Computed values

2H-MoS2 (space group P63/mmc), vacancy of Mo next to interstitial H, 2H polytype, at the measured lattice, charge -3, Cs symmetry by DFT (PBEsol) (remark: the structure may be metastable in r2SCAN) → bond length r(H–S) in the defect centre 1.377 angstrom